Within optB88-vdW//r2SCAN+rVV10, the reaction [C2H3O2]* + Ru(cymene)(chd) → [C2H3O2]Ru(cymene)* + chd (Ru(cymene)(chd) = (1,3-cyclohexadiene)(p-cymene)ruthenium) at a full inhibitor layer of acetic acid (bound by AcOH → C2H3O2* + ½ H2; 5.6 per nm²), less one molecule per cell, on pristine (100) surface of TiN (supercell area of 1.78 nm²) (remark: not checked against measurements; a higher saddle may lie on the way; from a constrained structure, not a true saddle) is found to have an energy of the transition state with respect to the separated reactants of 2.46 eV and an activation barrier from the adsorbed state of 3.72 eV.
Within r2SCAN+rVV10, the reaction [C8H17S]* + Mo(CO)6 → [C8H17S]Mo(CO)5* + CO at a full inhibitor layer of 1-octanethiol (bound by OctSH → C8H17S* + ½ H2; 6.1 per nm²) on bare W(110) (1.48 nm² cell) (remark: not checked against measurements; from a constrained structure, not a true saddle) is found to have an energy of the transition state with respect to the separated reactants of 3.82 eV and an activation barrier from the adsorbed state of 4.12 eV.
Within optB88-vdW//r2SCAN+rVV10, the reaction Ru(tmm)(CO)3 → Ru(tmm)(CO)2* + CO* (Ru(tmm)(CO)3 = tricarbonyl(trimethylenemethane)ruthenium) at a full inhibitor layer of octylphosphonic acid (bound by OctPO3H2 → PC8H18O3* + ½ H2; 5.4 per nm²) on clean Cu(111) (supercell area of 1.48 nm²) (remark: not checked against measurements; a surface atom is drawn up, over an unknown barrier; from a constrained structure, not a true saddle; the inhibitors move aside, over an unknown barrier) is found to have an energy of the transition state with respect to the separated reactants of 6.03 eV, an activation barrier from the adsorbed state of 6.47 eV and a transition-state energy difference between the inhibited and uninhibited surfaces (inhibited − uninhibited, each at its best site) of 6.07 eV.
The reaction Ru(EtCp)(dmpd) → RuC14H20* (in which its Ru-C bond parts; Ru(EtCp)(dmpd) = (2,4-dimethylpentadienyl)(ethylcyclopentadienyl)ruthenium) on amorphous MoO3 surface bearing 4.1 OH groups per square nanometer, a model of the native oxide on Mo metal (supercell area of 1.46 nm²) was studied in HSE06-D3(BJ)//r2SCAN+rVV10 (remark: r2SCAN+rVV10 missed its lab check on barriers; a spin crossing wasn't calculated; an approximate top, which may be no true saddle; its electronic state is in doubt; one patch of a glass that a learned potential made; the path was followed in a higher electronic state), where its energy of the transition state with respect to the separated reactants equals -0.77 eV.
Within optB88-vdW//r2SCAN+rVV10, the reaction O-H* + MoO2Cl2 → O-MoO2Cl* + HCl at a full inhibitor layer of (dimethylamino)trimethylsilane (bound by SiMe3(NMe2) + H* → SiC3H9* + C2H7N; 3.1 per nm²), less one molecule per cell, on hydroxylated monoclinic HfO2(-111), with 2.3 terminal OH and 2.3 bridging OH per nm² (1.31 nm² cell) (remark: not checked against measurements; a lower path may exist; the reference layer relaxed to a lower form; the top may be a constrained point on the way into the layer) is found to have an energy of the transition state with respect to the separated reactants of -0.31 eV and a transition-state energy difference between the inhibited and uninhibited surfaces (inhibited − uninhibited, each at its best site) of 1.37 eV.
The reaction Ru(tmm)(CO)3 → C7H5O3Ru* + H* (by C-H scission, on the surface's metal atoms; Ru(tmm)(CO)3 = tricarbonyl(trimethylenemethane)ruthenium) on bare tetragonal W2N(001) in the β-Mo2N structure (supercell area of 1.46 nm²) was studied in RPBE//r2SCAN+rVV10 (remark: r2SCAN+rVV10 missed its lab check on barriers; its electronic state is in doubt; the slab has a lower form), where its energy of the transition state with respect to the separated reactants equals -0.80 eV.
The reaction Si-H* + MoCl5 → Si-Cl* + MoHCl4 on 2×1 reconstruction of Si(100) with one NH2 and one H coadsorbed on each dimer and NH2 at the same end of every dimer in a row (supercell area of 1.18 nm²) was studied in HSE06-D3(BJ)//r2SCAN+rVV10 (remark: r2SCAN+rVV10 missed its lab check on barriers; its electronic state is in doubt), where its energy of the transition state with respect to the separated reactants equals -0.70 eV.
Within rev-vdW-DF2//r2SCAN+rVV10, the reaction [C4H9S]* + Ru(acac)2(CO)2 → [C4H9S]Ru(acac)2(CO)* + CO (Ru(acac)2(CO)2 = bis(acetylacetonato)dicarbonylruthenium) at a full inhibitor layer of butanethiol (bound by BuSH → C4H9S* + ½ H2; 5.7 per nm²) on bare Ru(0001) (1.57 nm² cell) (remark: not checked against measurements; from a constrained structure, not a true saddle) is found to have an energy of the transition state with respect to the separated reactants of 7.81 eV and an activation barrier from the adsorbed state of 8.33 eV.
Within optB88-vdW//r2SCAN+rVV10, the reaction Hf(NMe2)4 → Hf(NMe2)3* + NMe2* (Hf(NMe2)4 = tetrakis(dimethylamido)hafnium) at a full inhibitor layer of pyridine (bound by pyridine → C5H4N* + ½ H2; 4.2 per nm²) on clean Pt(111) (supercell area of 1.67 nm²) (remark: not checked against measurements; from a constrained structure, not a true saddle) is found to have an energy of the transition state with respect to the separated reactants of 2.59 eV, an activation barrier from the adsorbed state of 3.46 eV and a transition-state energy difference between the inhibited and uninhibited surfaces (inhibited − uninhibited, each at its best site) of 5.26 eV.
Within rev-vdW-DF2//r2SCAN+rVV10, the reaction O-[C5H10F3Si]* + MoCl5 → O-MoCl4* + [C5H10F3Si]Cl at a full inhibitor layer of (dimethylamino)dimethyl(3,3,3-trifluoropropyl)silane (bound by SiMe2(C2H4CF3)(NMe2) + H* → SiC5H10F3* + C2H7N; 2.1 per nm²) on amorphous SiO2 with 4.1×10¹⁴ OH/cm² (supercell area of 1.45 nm²) (remark: not checked against measurements; one patch of a glass that a learned potential made; the slab has a lower form) is found to have an energy of the transition state with respect to the separated reactants of 1.72 eV, an activation barrier from the adsorbed state of 2.23 eV, an E(adsorbed products) − E(separated reactants) of 0.41 eV and an overall energy change of reaction from isolated reactants to isolated products of 0.37 eV.
The reaction O-H* + MoO2Cl2 → O-MoO2Cl* + HCl at a full inhibitor layer of butanethiol (bound by BuSH + OH* → C4H9S* + H2O; 5.7 per nm²), less one molecule per cell, on wurtzite CoO(0001) with 5.7 bridging OH per nm² (a model of cobalt's native oxide) (1.40 nm² cell) was studied in optB88-vdW//r2SCAN+rVV10 (remark: not checked against measurements; from a constrained structure, not a true saddle; its electronic state is in doubt; the top may be a constrained point on the way into the layer; this method nearly closes the oxide's gap), where its energy of the transition state with respect to the separated reactants equals -0.52 eV and its transition-state energy difference between the inhibited and uninhibited surfaces (inhibited − uninhibited, each at its best site) equals 0.91 eV.
The reaction Ge-H* + Ru(tmm)(CO)3 → Ge-Ru(CO)3(tmm·H)* (Ru(tmm)(CO)3 = tricarbonyl(trimethylenemethane)ruthenium) at a full inhibitor layer of (dimethylamino)trimethylsilane (bound by SiMe3(NMe2) + H* → SiC3H9* + C2H7N; 3.3 per nm²) on Si0.5Ge0.5(100) carrying OH on the Si and H on the Ge of each dimer, alternately on either side of the row (supercell area of 1.22 nm²) was studied in HSE06-D3(BJ)//r2SCAN+rVV10 (remark: not checked against measurements; a structure isn't fully relaxed; from a constrained structure, not a true saddle; one random arrangement of the alloy), where its energy of the transition state with respect to the separated reactants equals 4.08 eV, its activation barrier from the adsorbed state equals 4.56 eV and its transition-state energy difference between the inhibited and uninhibited surfaces (inhibited − uninhibited, each at its best site) equals 3.16 eV.
Within r2SCAN+rVV10, the reaction Mo(CO)2(NO)* + H2 → Mo(CO)(NO)(H2)* + CO on amorphous WO3 with 4.1 OH per nm² (a model of tungsten's native oxide), carrying the product of O-H* + Mo(MeCp)(CO)2(NO) → O-Mo(CO)2(NO)* + MeCpH (supercell area of 1.46 nm²) (remark: not checked against measurements; an approximate top, which may be no true saddle; one patch of a glass that a learned potential made; the precursor's own reaction is doubtful) is found to have an energy of the transition state with respect to the separated reactants of 1.21 eV.
Within optB88-vdW//r2SCAN+rVV10, the reaction Ru(EtCp)2 → Ru(EtCp)* + EtCp* (Ru(EtCp)2 = bis(ethylcyclopentadienyl)ruthenium) on Co(0001), with a full layer of H in fcc hollows (0.84 nm² cell) (remark: r2SCAN+rVV10 missed its lab check on barriers; a higher saddle may lie on the way; an unconfirmed saddle) is found to have an energy of the transition state with respect to the separated reactants of 0.99 eV.
The reaction [C4H9O3P]H* + MoF6 → [C4H9O3P]MoF5* + HF at a full inhibitor layer of butylphosphonic acid (bound by BuPO3H2 → PC4H10O3* + ½ H2; 5.9 per nm²) on bare Mo(110) (1.54 nm² cell) was studied in r2SCAN+rVV10 (remark: not checked against measurements; from a constrained structure, not a true saddle; its electronic state is in doubt), where its energy of the transition state with respect to the separated reactants equals 2.80 eV.
The reaction Ru(EtCp)2 → C14H17Ru* + H* (by C-H scission; Ru(EtCp)2 = bis(ethylcyclopentadienyl)ruthenium) at a full inhibitor layer of bis(dimethylamino)dimethylsilane (bound by SiMe2(NMe2)2 + H* → SiC4H12N* + C2H7N; 1.9 per nm²) on native-oxide model for ruthenium consisting of a disordered RuO2 layer on Ru(0001) with 3.8 OH per square nanometre (supercell area of 1.57 nm²) was studied in rev-vdW-DF2//r2SCAN+rVV10 (remark: not checked against measurements; an unconfirmed saddle; its electronic state is in doubt; one patch of a glass that a learned potential made), where its energy of the transition state with respect to the separated reactants equals 2.63 eV, its activation barrier from the adsorbed state equals 3.30 eV and its transition-state energy difference between the inhibited and uninhibited surfaces (inhibited − uninhibited, each at its best site) equals 2.82 eV.
Within rev-vdW-DF2//r2SCAN+rVV10, the reaction Ru(EtCp)* + H2 → RuH(EtCp)* + H* (with that H on an atom that held the fragment) on β-Si3N4(0001) with 6.0 OH and 6.0 NH per nm², carrying the product of O-H* + Ru(EtCp)(dmpd) → O-Ru(EtCp)* + Hdmpd (supercell area of 1.50 nm²) (remark: not checked against measurements; the reference surface relaxed to a lower form; the slab has a lower form) is found to have an energy of the transition state with respect to the separated reactants of 0.76 eV and an E(adsorbed products) − E(separated reactants) of 0.14 eV.
Within optB88-vdW//r2SCAN+rVV10, the reaction [C4H9S]* + Ru(tmm)(CO)3 → [C4H9S]Ru(tmm)(CO)2* + CO (Ru(tmm)(CO)3 = tricarbonyl(trimethylenemethane)ruthenium) at a full inhibitor layer of butanethiol (bound by BuSH + OH* → C4H9S* + H2O; 5.8 per nm²) on hydroxylated hexagonal La2O3(0001), with 10.0 OH per nm² (1.20 nm² cell) (remark: not checked against measurements; from a constrained structure, not a true saddle; the slab has a lower form; the surface has many forms, and lower ones may exist) is found to have an energy of the transition state with respect to the separated reactants of 5.84 eV and an activation barrier from the adsorbed state of 6.31 eV.